DFT results

[r²SCAN] Al11AcSiO17N2 (space group P63mc): calculated density = 4.71 g/cm^3, signed distance to the hull of all other phases (positive above) = 39 meV/atom, cohesive energy = 6.40 eV per atom
[r²SCAN] BaCaPt2 (space group Pmmn): magnetization M = 0.00 μB per atom
[r²SCAN] PdLu2Li(110) surface (space group Fm-3m): vacuum work function = 3.43 eV
[r2SCAN+rVV10] PtLuCa (space group Cmcm): magnetization M = 0.00 μB per atom